At the r2SCAN+rVV10 level, rearranged bare monoclinic HfO₂(001) after replacement of 5.7 O/nm² with 2 Cl each (surface area of 1.05 nm² per cell) (remark: a rebuilt layer, which a real surface needn't reach) shows a Bader charge state (average net charge) of newly added Cl attached to 2 Hf of -0.68 e and a d_Cl-Hf (avg.), added Cl bound to 2 Hf of 2.584 Å.

According to r2SCAN+rVV10, HF-covered Si(100), 6.8 molecules/nm² adsorbed on the clean p(2×2) buckled-dimer reconstruction (surface area of 1.18 nm² per cell) (remark: a rebuilt layer, which a real surface needn't reach) has a Bader charge state (average net charge) of newly added F attached to 1 Si of -0.87 e and a d_F-Si (avg.), added F bound to 1 Si of 1.583 Å.

According to r2SCAN+rVV10, SiO₂(101) (α-cristobalite, 4.9 single silanols per nm² as prepared) after adsorption of HCl to a coverage of 2.5 per nm² (surface area of 1.63 nm² per cell) has a Bader charge state (average net charge) of newly added H attached to 1 O of 0.64 e and a d_H-O (avg.), added H bound to 1 O of 1.022 Å.